Simulation summary

Within EAM (force field), purple plague (AuAl2) (space group Fm-3m) (+2% biaxial strain in the (001) plane) is found to have an E_strain of -3.388 meV atom⁻¹ and an average in-plane stress (σxx + σyy)/2 (tensile > 0) of -1.026 GPa.
Within PET-OMAD-S (machine-learned potential), B1 strontium monosulfide (uniaxial [111] strain of +1.2%) is found to have an E_strain of 0.710 meV atom⁻¹ and a longitudinal stress in uniaxial tension (+) or compression (−) of 0.744 GPa.